First-principles data

With r2SCAN+rVV10, we obtain for a surface O atom (bonded to H and 2 Hf, and to Mo of the adsorbate; donating an H bond to O; 0.5 Å below the adsorbate-free surface's top heavy atom) beside the adsorbed product of the step Mo(CO)6 → Mo(CO)5* + CO on hydroxylated (-111) surface of monoclinic HfO2 with 2.3 terminal and 2.3 bridging OH groups per nm² (coverage 0.76 per nm²) (remark: the product may have lower forms) a length of the O–H bond of 1.02 Å, a length of the shortest oxygen–hafnium bond of 2.23 Å, a distance from O to its farthest bonded Hf neighbor of 2.25 Å, an O–Mo(ads) bond length of 2.35 Å and a H···acceptor distance of the hydrogen bond donated to O of 1.60 Å. With r2SCAN+rVV10, we obtain for an O atom (bonded to H and C, and to Zn of the surface; donating an H bond to O) of intact adsorbed EtOH on InGaZnO4 (amorphous, bare surface) (coverage 0.86 per nm²) (remark: one small patch, and a learned potential made the glass) a length of the O–H bond of 1.02 Å, a length of the O–C bond of 1.45 Å, a d(O–Zn_surf) of 2.01 Å, a H···acceptor distance of the hydrogen bond donated to O of 1.62 Å and a vertical offset Δz from the highest non-H atom of the pre-adsorption surface of 0.1 Å. Calculations on a surface O atom (bonded to H and Si, and to Ti of the adsorbate; donating an H bond to O; level with the adsorbate-free surface's top heavy atom) beside intact adsorbed TiBr4 on silanol-terminated SiO2 (α-cristobalite, (101) face) with 4.9 single ≡Si–OH sites per nm² (coverage 0.61 per nm²) with r2SCAN+rVV10 yield a length of the O–H bond of 0.98 Å, a length of the O–Si bond of 1.66 Å, an O–Ti(ads) bond length of 2.24 Å and a H···acceptor distance of the hydrogen bond donated to O of 2.18 Å. With r2SCAN+rVV10, we obtain for a surface O atom (bonded to H and 2 Al, and to Mg of the adsorbate; donating 2 H bonds to O; 0.1 Å above the adsorbate-free surface's top heavy atom; one of 2 alike) beside intact adsorbed MgCp2 on hydroxylated α-Al2O3(0001), with 15.3 bridging OH per nm² (coverage 0.73 per nm²) (remark: partly dissociated, with a bond stretched by over 18%) a length of the O–H bond of 0.98 Å, a length of the shortest oxygen–aluminum bond of 1.88 Å, a distance from O to its farthest bonded Al neighbor of 2.02 Å, an O–Mg(ads) bond length of 2.09 Å and a shortest donated H-bond distance d(H···O) of 1.94 Å. With r2SCAN+rVV10, we obtain for a surface O atom (bonded to H and 2 Zr; level with the surface's top heavy atom; one of 4 alike) of hydroxylated m-ZrO2(001) at a bridging OH coverage of 7.5 nm⁻² a length of the O–H bond of 0.96 Å, a length of the shortest oxygen–zirconium bond of 2.16 Å and a distance from O to its farthest bonded Zr neighbor of 2.22 Å. Calculations on an O atom (bonded to H, and to 3 Cu of the surface) of intact adsorbed OH on clean Cu(111) (coverage 1.14 per nm²) with r2SCAN+rVV10 yield a length of the O–H bond of 0.96 Å, a d_min(O_ads–Cu_surf) of 2.00 Å, a longest O–Cu(surf) bond length of 2.01 Å and a vertical offset Δz from the highest non-H atom of the pre-adsorption surface of 1.3 Å. With r2SCAN+rVV10, we obtain for an O atom (in C5H8O2; bonded to H and C; accepting an H bond from O, donating an H bond to O) of reacted acetylacetone (enol) (inserted into a surface Si-Si bond) on Si(100)-(2×1), with one OH and one H on each dimer, and every OH on the same side of the row (coverage 0.85 per nm²) (remark: other products may be lower) a length of the O–H bond of 0.98 Å, a length of the O–C bond of 1.37 Å, a H-to-acceptor distance in the hydrogen bond received from oxygen of 1.81 Å, a H···acceptor distance of the hydrogen bond donated to O of 1.76 Å and a vertical offset Δz from the highest non-H atom of the pre-adsorption surface of 1.6 Å.